Computed values

| Compound | Space group | Method | Perceptual lightness L* | CIE 1976 a* coordinate | CIELAB b* (+ yellow, − blue) | C* (CIELAB color) |
|---|---|---|---|---|---|---|
| CrGeRu₂ | P4/mmm | DFT (r2SCAN) | 79 | 2 | 3 | 3 |
| Ag₅Bi | Cmmm | DFT (r2SCAN) | 86 | 3 | 4 | 5 |
| Au₂Sr₃ | R3̄ | DFT (r2SCAN) | 86 | -1 | 6 | 6 |
| AlCoV | Cmcm | DFT (r2SCAN) | 78 | 2 | 3 | 4 |
| IrNb₆W | Amm2 | DFT (r2SCAN) | 84 | 0.00 | 5 | 5 |
| TmNiGa2 | Cmcm | DFT (r2SCAN) | 78 | 3 | 7 | 8 |
| AgCa₃Pt₂ | P4/mmm | DFT (r2SCAN) | 88 | -1 | 12 | 12 |
| Au₂BaInS₄ | I222 | r2SCAN+rVV10 | 52 | 0.00 | -12 | 12 |
| YMnCoB2 | I-4m2 | DFT (r2SCAN) | 73 | 2 | 3 | 4 |
| IrNiTa | P6₃/mmc | DFT (r2SCAN) | 73 | 3 | -9 | 9 |
| AsCuSiZr | P4/nmm | DFT (r2SCAN) | 75 | -3 | 4 | 5 |
| GdH₆NaRh | F4̄3m | DFT (r2SCAN) | 40 | 22 | 8 | 23 |
| Ca₃La₃Pd₄ | Amm2 | DFT (r2SCAN) | 78 | 0.00 | 9 | 9 |
| N₂Zr₃ | Immm | DFT (r2SCAN) | 80 | 0.00 | 4 | 4 |
| MgNi₈ | I4/mmm | DFT (r2SCAN) | 85 | 0.00 | 3 | 3 |
| AgBa₂Sn₂Zn | P6̄m2 | DFT (r2SCAN) | 74 | -2 | 21 | 22 |
| Al₄CaLuNi₂ | Amm2 | DFT (r2SCAN) | 77 | 1 | -2 | 2 |
| GaMg₃ | P6₃/mmc | DFT (r2SCAN) | 92 | -1 | -2 | 3 |
| AcGe₂Ir₃ | P6/mmm | DFT (r2SCAN) | 81 | -3 | 16 | 16 |
| In₄IrZn | I4/mcm | DFT (r2SCAN) | 77 | -3 | -5 | 5 |
| Pt₂Sn₃Sr₃ | Cmcm | DFT (r2SCAN) | 72 | 3 | -1 | 3 |
| LaMg9Rh3 | C2/m | DFT (r2SCAN) | 81 | 2 | 1 | 2 |
| AgCZr₃ | Cmcm | DFT (r2SCAN) | 74 | 6 | 9 | 11 |
| NdPt₃ | Pm3̄m | DFT (r2SCAN) | 81 | -6 | -3 | 7 |
| ordered MgIn₁.₅Ga₀.₅ | Pmm2 | DFT (r2SCAN) | 94 | 1 | 2 | 2 |
| Sc3Cu2In3 | P-62m | DFT (r2SCAN) | 78 | -2 | 9 | 9 |
| BaAu4As3 | P4/mmm | DFT (r2SCAN) | 78 | -3 | 0.00 | 3 |
| GaLa₅Pd₂ | I4/mcm | DFT (r2SCAN) | 83 | -2 | 8 | 8 |
| CNi₂Rh₄Sc₂ | I4/mmm | DFT (r2SCAN) | 79 | 1 | 3 | 4 |
| CuGe₃Pt₄Sr₂ | P4̄m2 | DFT (r2SCAN) | 76 | 4 | 5 | 6 |
| RhSiZr | Pnma | DFT (r2SCAN) | 76 | 2 | 3 | 4 |
| CaNiZnGe2 | I-4m2 | DFT (r2SCAN) | 70 | 0.00 | -11 | 11 |